## p(2×2)-O/Ir(111) (0.25 ML, fcc hollow), C atom (in C4H12NSi; bonded to 3 H and N; one of 2 alike) of reacted SiMe3(NMe2) (split into C4H12NSi (on Ir and O) and CH3 (on O)), surface coverage 0.98 nm⁻²
r2SCAN ΔSCF on r2SCAN+rVV10 geometries results
remark: its lab check passed, but had no case like this; other products may be lower
BE(C 1s) relative to the Fermi edge with single-line experimental calibration: 285.21 eV

## short-circuited Ir(001)/BaTiO3(001)/Ir(001) capacitor with a tetragonal P4mm film, 17 cation planes thick, ending in TiO2, fcc Ir strained to fit the film, abrupt single-domain model, at the interface that the polarization points toward
r2SCAN+rVV10 results
remark: not checked against measurements
d_int (last cation plane of the film to first plane of the electrode): 1.95 Å
intralayer buckling of the electrode's 1st layer: 0.00 Å
areal Bader charge density of the nearer half of the electrode: 0.37 e/nm²
average Bader charge per O atom in the film's outermost O layer: -1.15 e
max. height of film O above the film's terminating cation layer: -0.10 Å